Crystal	Symmetry	System	Theory	Formation energy [eV atom⁻¹]
ordered Ta0.5Nb0.5Bi	Imm2, #44	-	DFT (PBEsol)	0.37
Nb4CN3	P3m1, #156	P3m1 order with 12% unlike pairs	PET-OMat-S (machine-learned potential)	-0.80